Task: estimate the r²SCAN result for an O atom (bonded to 4 In; 3.73 Å from the defect) at interstitial H (charge +1; as a hydroxyl; nearest metals In at 2.4 Å, In at 2.7 Å, In at 2.8 Å, In at 2.9 Å and In at 3.3 Å) in amorphous oxide of In and Zn in the atomic ratio 2:1 (remark: such values missed their lab check; a learned potential made the glass).
Answer: ¹⁷O C_Q -2.48 MHz and EFG tensor asymmetry 0.56

Task: estimate the transition-state theory on r2SCAN+rVV10 result for the reaction Hf(NEtMe)4 → Hf(NEtMe)3* + NEtMe* (Hf(NEtMe)4 = tetrakis(ethylmethylamido)hafnium) at a full inhibitor layer of (dimethylamino)trimethylsilane (bound by SiMe3(NMe2) → SiC5H14N* + ½ H2; 2.0 per nm²) on bare (110) face of tungsten (10 Pa gas pressure, 1.48 nm² cell) (remark: not checked against measurements; the inhibitors move aside, over an unknown barrier; the product can fall back, so it assumes a further step that takes 1 s; with estimated vibrations).
Answer: log10 of net reaction events per site per second at 150 °C, disregarding competing reactions -27.6, log10 of net reaction events per site per second at 250 °C, disregarding competing reactions -26.3 and log10 of net reaction events per site per second at 350 °C, disregarding competing reactions -25.3

Q: What does HSE06 give for a titanium monovacancy (V_Ti) in anatase (titanium(IV) oxide) (charge -1, spin 1/2, about Cs symmetry, nucleus: Ti with 6 O at 1.80 to 2.23 Å, 3.18 Å from the atom with the most spin) (remark: this charge is never the stable one; the state is in doubt)?
A: The ⁴⁷Ti Fermi contact term a_iso is 1.14 MHz, the titanium-47 axial hyperfine parameter b, defined by A∥ = a + 2b is -0.05 MHz, the CQ(⁴⁷Ti) is 33.7 MHz, the asymmetry parameter of the electric-field-gradient (EFG) tensor is 0.64, the net unpaired spin inside the atomic Voronoi polyhedron is -0.004 electrons and the p-projected spin magnetization within the atom's PAW sphere is -0.001 electrons.

Q: What does r2SCAN+rVV10 give for Mg/Ti co-substituted GaN in the layered hexagonal phase, kept flat, with cation-site fractions of 25% and 25%, respectively (stress-free, Ga24Mg12Ti12N48 SQS supercell, one configuration)?
A: The average effective coordination number of Ga is 4.2, the average length of bonds to Ga is 1.995 Å, the average effective coordination number of Mg is 4.7, the average length of bonds to Mg is 2.113 Å, the average effective coordination number of Ti is 4.3 and the average length of bonds to Ti is 1.975 Å.

Q: What does transition-state theory on rev-vdW-DF2//r2SCAN+rVV10 give for TiCl4 adsorbed on TiN(111) covered by a complete O layer continuing the N sublattice, with H on one third of the O atoms (10 Pa gas pressure, 0.93 nm² cell) (remark: not checked against measurements)?
A: The log10 θeq of the intact molecule at 250 °C, neglecting reactions is -6.9.

Task: estimate the ωB97X-D3(BJ) result for the transition state of the gas-phase silylation TiCpCl3 + SiH4 → Ti(SiH3)Cl3 + CpH (singlet PES).
Answer: d(H–C) of the forming bond 1.43 Å and H–C Mayer bond order (forming bond) 0.38

Task: estimate the PBE0-D3(BJ)//ωB97X-D3(BJ) result for the gas-phase dissociative ionization e⁻ + GaH(OtBu) → GaH⁺ + OtBu + 2 e⁻ (remark: not checked against measurements).
Answer: reaction threshold energy from thermochemistry at 0 K 10.73 eV

Task: estimate the transition-state theory on HSE06-D3(BJ)//r2SCAN+rVV10 result for the reaction C4H9S* → C4H8 + S* + H* at a full inhibitor layer of butanethiol (bound by BuSH + OH* → C4H9S* + H2O; 3.1 per nm²) on a-Ta2O5 slab with 4.7 surface OH per nm² (1.27 nm² surface unit cell) (remark: r2SCAN+rVV10 missed its lab check on layers' densities and losses; one patch of a glass that a learned potential made; the slab has a lower form).
Answer: log10 of net reaction events per site per second at 150 °C, disregarding competing reactions -10.1, log10 of net reaction events per site per second at 250 °C, disregarding competing reactions -5.6, log10 of net reaction events per site per second at 350 °C, disregarding competing reactions -2.6 and log10 of net reaction events per site per second at 450 °C, disregarding competing reactions -0.4

Task: estimate the r2SCAN+rVV10 result for the reaction I(g) → I(surface) on initially bare Al(110), after adsorbing 4.4 I per nm² (0.90 nm² cell) (remark: this method missed its lab check).
Answer: coverage-averaged reaction energy, 0 → this coverage -2.80 eV

Task: estimate the HSE06 result for inverse perovskite Ba3PbO (Pm-3m) (r2SCAN structure) (remark: without dispersion, so weakly bound layers or chains may lie too far apart; its Fermi surface is small, so slight doping could change this greatly; it has a gap, or nearly one, in some functional, so may be no metal).
Answer: resistivity–mean free path product, constant-λ approximation 961 ×10⁻¹⁶ Ω m²

Q: What does r2SCAN with HSE06 band edges give for interstitial potassium (K_i) in 3C-carborundum (#216) (chemical potentials referenced to the elemental phases) (remark: a lower state may be missing; not checked against measurements)?
A: The defect formation enthalpy with the Fermi energy at midgap is 13.18 eV and the most stable charge state with the Fermi level at midgap is 1 e.

Q: What does harmonic transition-state theory on rev-vdW-DF2 give for the reaction SiH3OH* → SiH3* + OH* on Mo(111) (remark: this method missed its lab check on barriers; it probably has a faster way to split; only an estimate, as no saddle converged)?
A: The log10 of the forward rate constant in s⁻¹ at 200 °C is 12.0, the log10 of the forward rate constant in s⁻¹ at 300 °C is 12.2, the log10 of the forward rate constant in s⁻¹ at 400 °C is 12.4, the log10 of the reverse rate coefficient in s⁻¹ per surface site at 300 °C, for unit coverages of the reacting species is 0.7 and the base-10 logarithm of the reactive sticking coefficient at 300 °C is 0.0.